DFT results

Si(111) with a single hydrogen atom chemisorbed on each first-layer silicon atom, etch step (*Si)GeBr3 + HF(g) + H2O(g) → *SiH + GeBr3F(g) + H2O(g) (HF breaking the last Ge-Si back bond, with H2O as the proton's relay), 1.15 nm² cell; transition-state theory on RPBE//r2SCAN+rVV10 (remark: r2SCAN+rVV10 missed its lab check on barriers); log₁₀ of the surface reaction rate constant k (s⁻¹) from the adsorbed state at 25 °C -36.1; log₁₀ of the surface reaction rate constant k (s⁻¹) from the adsorbed state at 250 °C -16.0